compound, case, method, remark, result
clean W(110), "reaction Ta(NtBu)(NMe2)3 → Ta(NtBu)(NMe2)2* + NMe2* (Ta(NtBu)(NMe2)3 = (tert-butylimido)tris(dimethylamido)tantalum) at a full inhibitor layer of butanethiol (bound by BuSH → C4H9* + S* + ½ H2; 2.7 per nm²), 1.48 nm² cell, gas at 10 Pa", transition-state theory on rev-vdW-DF2//r2SCAN+rVV10, "not checked against measurements; the inhibitors move aside, over an unknown barrier; the product can fall back, so it assumes a further step that takes 1 s; with estimated vibrations", "log10(r_net / s⁻¹) per site at 150 °C, competing reactions neglected -14.9; log10(r_net / s⁻¹) per site at 250 °C, competing reactions neglected -15.7; log10(r_net / s⁻¹) per site at 350 °C, competing reactions neglected -16.2"
"bare cubic TaN(100), distorted", "reaction BuPO3H2 → O2P(OH)Bu* + H* (by O-H scission, with the H going to the surface's N; BuPO3H2 = butylphosphonic acid), 1.54 nm² cell, gas at 10 Pa", transition-state theory on rev-vdW-DF2//r2SCAN+rVV10, this method missed its lab check on sticking probabilities; a structure isn't fully relaxed; an upper limit; its electronic state is in doubt; no saddle was found; the adsorbed molecule has all but reacted; the ideal slab's distortion is peculiar to this cell, "log10(r_net / s⁻¹) per site at 150 °C, competing reactions neglected 4.3; log10(r_net / s⁻¹) per site at 250 °C, competing reactions neglected 4.3; log10(r_net / s⁻¹) per site at 350 °C, competing reactions neglected 4.3; log10(r_net / s⁻¹) per site at 450 °C, competing reactions neglected 4.1"
"amorphous TiO2 with 4.1 OH per nm², carrying the product of O-H* + Ru(PhEt)(Et-chd) → O-Ru(PhEt)(Et-chd·H)*", "reaction Ru(PhEt)(Et-chd·H)* + H2 → RuH(PhEt)* + Et-chd·H2, 1.46 nm² cell, gas at 10 Pa", transition-state theory on r2SCAN+rVV10, not checked against measurements; a higher saddle may lie on the way; a lower path may exist; one patch of a glass that a learned potential made; the precursor's own reaction is doubtful; the saddle may be that of another motion; with estimated vibrations, "log10(r_net / s⁻¹) per site at 150 °C, competing reactions neglected -12.0; log10(r_net / s⁻¹) per site at 250 °C, competing reactions neglected -9.0; log10(r_net / s⁻¹) per site at 350 °C, competing reactions neglected -6.9; log10(r_net / s⁻¹) per site at 450 °C, competing reactions neglected -5.3"
"Si0.5Ge0.5(100)-(2×1), with one H on each dimer atom", "reaction Si-H* + GeH4 → Si-GeH3* + H2, 1.22 nm² cell, gas at 10 Pa", transition-state theory on rev-vdW-DF2//r2SCAN+rVV10, this method missed its lab check on sticking probabilities; one random arrangement of the alloy; other bonds change too; with estimated vibrations, "log10(r_net / s⁻¹) per site at 150 °C, competing reactions neglected -20.3; log10(r_net / s⁻¹) per site at 250 °C, competing reactions neglected -16.0; log10(r_net / s⁻¹) per site at 350 °C, competing reactions neglected -13.0; log10(r_net / s⁻¹) per site at 450 °C, competing reactions neglected -10.8"
β-Si3N4(0001) with 6.0 OH and 6.0 NH per nm², "reaction OH* + EtOH → OEt* + H2O (EtOH = ethanol), 1.50 nm² cell, gas at 10 Pa", transition-state theory on HSE06-D3(BJ)//r2SCAN+rVV10, r2SCAN+rVV10 missed its lab check on sticking probabilities; the slab has a lower form, "log10(r_net / s⁻¹) per site at 150 °C, competing reactions neglected -18.0; log10(r_net / s⁻¹) per site at 250 °C, competing reactions neglected -14.7; log10(r_net / s⁻¹) per site at 350 °C, competing reactions neglected -12.4; log10(r_net / s⁻¹) per site at 450 °C, competing reactions neglected -10.7"
OH-terminated amorphous InGaZnO4 (6.9 OH nm⁻²), "reaction [C4H9S]* + Hf(NMe2)4 → NMe2* + [C4H9S]Hf(NMe2)3 (Hf(NMe2)4 = tetrakis(dimethylamido)hafnium) at a full inhibitor layer of butanethiol (bound by BuSH + OH* → C4H9S* + H2O; 5.2 per nm²), less one molecule per cell,, 1.16 nm² cell, gas at 10 Pa", transition-state theory on HSE06-D3(BJ)//r2SCAN+rVV10, "not checked against measurements; from a constrained structure, not a true saddle; one patch of a glass that a learned potential made; the slab has a lower form; with estimated vibrations", "log10(r_net / s⁻¹) per site at 150 °C, competing reactions neglected -19.3; log10(r_net / s⁻¹) per site at 250 °C, competing reactions neglected -16.6; log10(r_net / s⁻¹) per site at 350 °C, competing reactions neglected -14.8"
OH-terminated amorphous SiO2 (4.1 OH nm⁻²), "reaction [C2H2N3]* + Mo(CO)6 → [C2H2N3]Mo(CO)5* + CO at a full inhibitor layer of 1,2,4-triazole (bound by triazole + OH* → C2H2N3* + H2O; 3.4 per nm²), 1.45 nm² cell, gas at 10 Pa", transition-state theory on r2SCAN+rVV10, not checked against measurements; an unconfirmed saddle; one patch of a glass that a learned potential made; the slab has a lower form; with estimated vibrations, "log10(r_net / s⁻¹) per site at 150 °C, competing reactions neglected -9.9; log10(r_net / s⁻¹) per site at 250 °C, competing reactions neglected -7.9; log10(r_net / s⁻¹) per site at 350 °C, competing reactions neglected -6.5"
OH-terminated amorphous HfO2 (6.7 OH nm⁻²), "reaction O-H* + Hf(NMe2)4 → O-Hf(NMe2)3* + HNMe2 (Hf(NMe2)4 = tetrakis(dimethylamido)hafnium) at a full inhibitor layer of 2,2,6,6-tetramethyl-3,5-heptanedione (enol) (bound by Hthd + OH* → C11H19O2* + H2O; 1.7 per nm²), 1.19 nm² cell, gas at 10 Pa", transition-state theory on rev-vdW-DF2//r2SCAN+rVV10, "not checked against measurements; a surface atom is drawn up, over an unknown barrier; an unconfirmed saddle; one patch of a glass that a learned potential made; with estimated vibrations", "log10(r_net / s⁻¹) per site at 150 °C, competing reactions neglected -23.2; log10(r_net / s⁻¹) per site at 250 °C, competing reactions neglected -19.8; log10(r_net / s⁻¹) per site at 350 °C, competing reactions neglected -17.5"
amorphous Al2O3 with 7.2 OH per nm², "reaction MoCl5 → MoCl4* + Cl* at a full inhibitor layer of HCOOH (bound by HCOOH + OH* → CHO2* + H2O; 4.5 per nm²), less one molecule per cell,, 1.11 nm² cell, gas at 10 Pa", transition-state theory on rev-vdW-DF2//r2SCAN+rVV10, "not checked against measurements; from a constrained structure, not a true saddle; one patch of a glass that a learned potential made; the product can fall back, so it assumes a further step that takes 1 s; the slab has a lower form; with estimated vibrations", "log10(r_net / s⁻¹) per site at 250 °C, competing reactions neglected -20.5; log10(r_net / s⁻¹) per site at 400 °C, competing reactions neglected -19.0; log10(r_net / s⁻¹) per site at 550 °C, competing reactions neglected -18.0"
OH-terminated amorphous Ta2O5 (4.7 OH nm⁻²), "reaction [C4H9S]* + Ru(EtCp)2 → EtCp* + [C4H9S]Ru(EtCp) (Ru(EtCp)2 = bis(ethylcyclopentadienyl)ruthenium) at a full inhibitor layer of butanethiol (bound by BuSH + OH* → C4H9S* + H2O; 3.1 per nm²), less one molecule per cell,, 1.27 nm² cell, gas at 10 Pa", transition-state theory on optB88-vdW//r2SCAN+rVV10, "not checked against measurements; from a constrained structure, not a true saddle; one patch of a glass that a learned potential made; the products lie above the transition state; the slab has a lower form; with estimated vibrations", "log10(r_net / s⁻¹) per site at 150 °C, competing reactions neglected -16.2; log10(r_net / s⁻¹) per site at 250 °C, competing reactions neglected -10.2; log10(r_net / s⁻¹) per site at 350 °C, competing reactions neglected -7.8"
clean TiN(100) surface, "reaction Hf(NMe2)4 → C8H23HfN4* + H* (by C-H scission, with the H going to the surface's N; Hf(NMe2)4 = tetrakis(dimethylamido)hafnium), 1.16 nm² cell, gas at 10 Pa", transition-state theory on optB88-vdW//r2SCAN+rVV10, "r2SCAN+rVV10 missed its lab check on sticking probabilities; crowded by its periodic images; the product can fall back, so it assumes a further step that takes 1 s; with estimated vibrations", "log10(r_net / s⁻¹) per site at 150 °C, competing reactions neglected -14.8; log10(r_net / s⁻¹) per site at 250 °C, competing reactions neglected -12.2; log10(r_net / s⁻¹) per site at 350 °C, competing reactions neglected -10.5; log10(r_net / s⁻¹) per site at 450 °C, competing reactions neglected -10.0"
clean Cu(111), "reaction SiH3(NiPr2) → C6H16NSi* + H* (by C-H scission; SiH3(NiPr2) = (diisopropylamino)silane) at a full inhibitor layer of aniline (bound by aniline → C6H6N* + ½ H2; 5.4 per nm²), 1.48 nm² cell, gas at 10 Pa", transition-state theory on rev-vdW-DF2//r2SCAN+rVV10, "not checked against measurements; a surface atom is drawn up, over an unknown barrier; from a constrained structure, not a true saddle; the final products' energy is unknown; with estimated vibrations", "log10(r_net / s⁻¹) per site at 150 °C, competing reactions neglected -35.0; log10(r_net / s⁻¹) per site at 250 °C, competing reactions neglected -28.6; log10(r_net / s⁻¹) per site at 350 °C, competing reactions neglected -24.1"
clean Ru(0001), "reaction HfCp(NMe2)3 → Hf(C5H5)(NMe2)2* + NMe2* (HfCp(NMe2)3 = (cyclopentadienyl)tris(dimethylamido)hafnium) at a full inhibitor layer of butanal (bound by butanal → C4H7O* + ½ H2; 3.8 per nm²), less one molecule per cell,, 1.57 nm² cell, gas at 10 Pa", transition-state theory on rev-vdW-DF2//r2SCAN+rVV10, "not checked against measurements; from a constrained structure, not a true saddle; the inhibitors move aside, over an unknown barrier; the product can fall back, so it assumes a further step that takes 1 s; the top may be a constrained point on the way into the layer; with estimated vibrations", "log10(r_net / s⁻¹) per site at 150 °C, competing reactions neglected -12.2; log10(r_net / s⁻¹) per site at 250 °C, competing reactions neglected -12.1; log10(r_net / s⁻¹) per site at 350 °C, competing reactions neglected -13.4"
bare Pt(111), "reaction Ru(chd)(CO)3 → Ru(chd)(CO)2* + CO* (Ru(chd)(CO)3 = tricarbonyl(1,3-cyclohexadiene)ruthenium), 1.07 nm² cell, gas at 10 Pa", transition-state theory on r2SCAN+rVV10, this method missed its lab check on sticking probabilities; a lower path may exist; its electronic state is in doubt; the adsorbed molecule has a nearly broken bond, "log10(r_net / s⁻¹) per site at 150 °C, competing reactions neglected 4.2; log10(r_net / s⁻¹) per site at 250 °C, competing reactions neglected 4.2; log10(r_net / s⁻¹) per site at 350 °C, competing reactions neglected 4.1; log10(r_net / s⁻¹) per site at 450 °C, competing reactions neglected 4.1"
Cu2O(100) with 5.6 bridging OH per nm² (a model of copper's native oxide), "reaction O-H* + HfCp2Me2 → O-Hf(C5H5)2Me* + CH4 (HfCp2Me2 = bis(cyclopentadienyl)dimethylhafnium), 1.43 nm² cell, gas at 10 Pa", transition-state theory on HSE06-D3(BJ)//r2SCAN+rVV10, r2SCAN+rVV10 missed its lab check on sticking probabilities, "log10(r_net / s⁻¹) per site at 150 °C, competing reactions neglected 4.0; log10(r_net / s⁻¹) per site at 250 °C, competing reactions neglected 3.3; log10(r_net / s⁻¹) per site at 350 °C, competing reactions neglected 2.4; log10(r_net / s⁻¹) per site at 450 °C, competing reactions neglected 1.8"
clean Mo(110), "reaction [C4H9S]* + MoCp2H2 → H* + [C4H9S]MoH(C5H5)2* (MoCp2H2 = bis(cyclopentadienyl)dihydridomolybdenum) at a full inhibitor layer of butanethiol (bound by BuSH → C4H9S* + ½ H2; 5.9 per nm²), less one molecule per cell,, 1.54 nm² cell, gas at 10 Pa", transition-state theory on optB88-vdW//r2SCAN+rVV10, "not checked against measurements; from a constrained structure, not a true saddle; the product can fall back, so it assumes a further step that takes 1 s; the top may be a constrained point on the way into the layer; with estimated vibrations", "log10(r_net / s⁻¹) per site at 150 °C, competing reactions neglected -9.9; log10(r_net / s⁻¹) per site at 250 °C, competing reactions neglected -10.8; log10(r_net / s⁻¹) per site at 350 °C, competing reactions neglected -11.3"
Si(100)-(2×1) with H-Si-Si-H surface dimers (one H per dimer atom), "reaction [C4H9O3P]H* + HfCl4 → [C4H9O3P]HfCl3* + HCl at a full inhibitor layer of butylphosphonic acid (bound by BuPO3H2 + H* → PC4H10O3* + H2; 5.1 per nm²), less one molecule per cell,, 1.18 nm² cell, gas at 10 Pa", transition-state theory on optB88-vdW//r2SCAN+rVV10, "not checked against measurements; from a constrained structure, not a true saddle; the products lie above the transition state; with estimated vibrations", "log10(r_net / s⁻¹) per site at 150 °C, competing reactions neglected -0.9; log10(r_net / s⁻¹) per site at 250 °C, competing reactions neglected -0.6; log10(r_net / s⁻¹) per site at 350 °C, competing reactions neglected -0.5"